Q: What does DFT-LDA give for Ru<sub>3</sub>Fe (I4/mmm)?
A: The volume is 12.4 Å³ per atom.

Q: What does MS-PBEl give for Cs2H2Te (C2/c) (+2% biaxial strain in the (010) plane)?
A: The volume is 39.1 Å³ per atom.